Simulation summary

| Compound | Space group | System | Functional | Remark | Result | expt. |
|---|---|---|---|---|---|---|
| rhombohedral Cd1 Pb1 S1 Te1 | R3m | - | HSE06 hybrid DFT | - | calculated electronic band gap 0.6 eV | - |
| Li8TiSnO8 | Amm2 | - | GW (G0W0@r²SCAN) | - | calculated electronic band gap 6.1 eV | - |
| MgPd5Al4 | P4/mmm | -1% biaxial strain in the (100) plane | PET-OMAD-S (machine-learned potential) | - | strain-induced change in total energy 0.881 meV per atom; ⟨σ_∥⟩ (tension positive) -1.026 GPa | - |
| tetragonal Hf1 Nb1 Sb1 Zr1 | I4/mmm | - | SOGGA | - | atomic volume 20 Å3/atom | - |
| Pt3SSe2Te3 | P3m1 | - | HSE06 hybrid DFT | - | mean density of states in a window of roughly ±0.2 eV centred on E_F 0.182 states/eV per atom | - |
| α-Fe | - | -1.6% [111] uniaxial strain | DFT-LDA | - | magnetic moment per atom 2.0 μB/atom | unstrained Fe (bcc, Im-3m): saturation moment per atom 2.219 μB |
| TiW2Mn | P4/nmm | +2.4% biaxial strain in the (001) plane | DFT-LDA | - | mean density of states in a window of roughly ±0.2 eV centred on E_F 0.595 states/eV per atom | - |
| Pb2CdBeS4 | P3m1 | - | HSE06 hybrid DFT | - | atomic volume 26 Å3/atom | - |
| Ti3Cu5Al2 | P4/mmm | - | EAM (force field) | without LO-TO splitting | highest-frequency Γ mode without LO–TO splitting 279 cm^-1 | - |
| monoclinic As1 Ca3 Cd2 P3 | Cm | - | WC | - | mean density of states in a window of roughly ±0.2 eV centred on E_F 0.102 states/eV per atom | - |
| monoclinic Ga2 Hf3 Ni4 Sb2 Zr1 | C2 | -2.4% [001] uniaxial strain | DFT (PBEsol) | - | strain-induced change in total energy 7.473 meV per atom; applied uniaxial stress (σ > 0 for tension) -5.752 GPa | - |
| Y2NOCl | P3m1 | - | SevenNet-l3i5 (machine-learned potential) | without LO-TO splitting | highest-frequency Γ mode without LO–TO splitting 526 cm^-1 | - |